DFT results

compound & space group & theory & result \\
\hline
Ag1 La4 Ru1 & F-43m & r2SCAN & volume per atom 29.1 Å³ per atom \\
Al8 Mn4 Th1 & I4/mmm & r2SCAN & C11 240 GPa; C12 26.0 GPa; C13 38.1 GPa; C33 176 GPa; C44 68.9 GPa; C66 57.9 GPa \\
Ca2GeB2O7 & P-421m & r2SCAN & number of electrons in occupied 4s states per Ge atom 0.6; occupied Ge 4s band center relative to the valence band maximum -7.76 eV; number of electrons in occupied 4p states per Ge atom 1.0; occupied Ge 4p band center relative to the valence band maximum -4.63 eV; number of electrons in occupied 2p states per B atom 1.0; occupied B 2p band center relative to the valence band maximum -4.81 eV \\
Ti3RuCu2 & P4/mmm & r2SCAN & volume per atom 14.4 Å³ per atom \\
Br8 K2 Np1 Sn1 & P2/m & r2SCAN+U & magnetization 0.075 T \\
Ca1 La2 Rh1 & R-3m & r2SCAN & DOS at the Fermi level 0.95 per eV per atom \\
Ga2 Ru1 Sr1 & R-3m & r2SCAN & reflectivity (450 nm) 55 %; reflectivity (550 nm) 61 %; reflectivity (633 nm) 63 %; reflectivity (650 nm) 63 % \\
Ga3 La7 & P6₃mc & r2SCAN & T_N 229 K; mean-field ordering temperature 332 K; Weiss temperature 64 K; bandwidth of spin-wave excitations 491 meV \\